Calculated properties

bixbyite diindium trioxide (space group Ia$\bar{3}$, No. 206), nitrogen dopant on an oxygen site complexed with a zinc dopant on an indium site, charge +1, spin 1/2, on the In site with 6 O at a mean 2.19 Å, about C1 symmetry, nucleus: In with 5 O at 2.16 to 2.20 Å and 1 N at 2.27 Å, 2.27 Å from the atom with the most spin
functional: r2SCAN on HSE06 geometries
remark: the isotropic part lacks core polarization
isotropic ¹¹⁵In hyperfine coupling a: -129 MHz
axial ¹¹⁵In hyperfine coupling b (A∥ = a + 2b): 3.42 MHz